Ga₃In₃S₃Se₂Te, 2D slab by DFT (PBEsol) (remark: doubtful: the cell and its end members may not have kept one structure) => energy of mixing from InGaSSe and InGaSTe as such sheets -3.197 meV/atom